{"formula": "ZrICl", "sg": "C2/m", "xc": "HSE06+D3", "volume per atom [Å^3/atom]": 27}
{"formula": "Sr2PdAg3Ga4", "sg": "P-4m2", "xc": "DFT-r2SCAN", "volume per atom [Å^3/atom]": 21}
{"formula": "Zr2Ni2Sn", "sg": "P42/mnm", "xc": "vdW-DF", "density of states within about 0.4 eV of the Fermi energy [states/eV per atom]": 0.575}
{"formula": "AlSeO4F", "sg": "P-1", "case": "neutral oxygen monovacancy (VO) (site 1 of 4), relative to the pure elements, supercell of 28 atoms", "xc": "r2SCAN+D3(BJ)", "E_f [eV]": 1.2}
{"formula": "BeOsSi", "sg": "I4mm", "xc": "DFT-PBEsol", "calculated Eg^dir [eV]": 1.453}
{"formula": "Ga4Al3As7", "sg": "R3", "case": "neutral Al interstitial, 42-atom cell, from the pure elements", "xc": "PET-OMat-S (machine-learned potential)", "E_f [eV]": 2.8}
{"formula": "PuRh3(111) slab", "sg": "Pm-3m", "case": "4.5 Å thick", "xc": "SOGGA", "E_vac − EF [eV]": 3.9}
{"formula": "MnFeRh4Al2", "sg": "P4/mmm", "case": "neutral aluminum monovacancy (VAl) (site 1 of 2), 32-atom supercell", "xc": "DFT-PBEsol", "density of states within about 0.4 eV of the Fermi energy [states/eV per atom]": 0.533, "spin polarisation near the Fermi level [%]": 52.90, "net spin magnetisation per cell [Bohr magnetons]": 33.27, "max. atomic spin moment ms [Bohr magnetons]": 3.392}